Al(N(CH$_3$)$_2$)Cl bound to the mixed Al–Ru termination of RuAl(110) was studied in rev-vdW-DF2, where its shortest Al-Ru distance (adsorbate Al, surface Ru) equals 2.41 angstrom, its shortest Al(adsorbate)–Al(surface) bond length equals 2.96 angstrom, its shortest N-Ru distance (adsorbate N, surface Ru) equals 2.23 angstrom, its Al–N bond length in the adsorbate equals 1.91 angstrom, its C–N bond length in the adsorbate equals 1.48 angstrom and its Al–Cl bond length in the adsorbate equals 2.14 angstrom.